Calculated properties

compound & space group & method & remark & net magnetic moment μ [μB/atom] \\
\hline
ScSb$_3$S$_6$ & Cmc2$_1$ & r2SCAN & - & 0.00 \\
TiNb4Te2S6 & Cmce & r2SCAN & the magnetic order is undecided & 0.06 \\